| Formula | Symmetry | System | Method | Work function [eV] |
|---|---|---|---|---|
| VWRu(100) slab | P4/nmm | d_slab = 6.1 Å | rev-vdW-DF2 | 4.39 |
| V5Al3(100) slab | I4/mmm | d_slab = 3.7 Å | r2SCAN+D3(BJ)-ATM | 4.43 |
| CaTi2Ga4(100) slab | I4/mmm | d_slab = 6.8 Å | DFT (PBEsol) | 4.47 |
| Ba3Sr2Pt | - | thin (100)-oriented layer, roughly 9 angstroms thick, using the ordered phase's crystallographic axes | TM | 2.52 |